Calculated properties

PET-OMat-S (machine-learned potential) gives Pt3S2Se4 [C2/m] (remark: doubtful: it includes the strain energy of another functional's geometry) an E_form of -0.4 eV/atom.